Compound & Space group & Functional & Lowest optical phonon at the zone centre (negative if imaginary) [cm⁻¹] \\
\hline
tetragonal Nb₅Cu₃ & P4/mmm & PET-OMAD-S (machine-learned potential) & 54.08 \\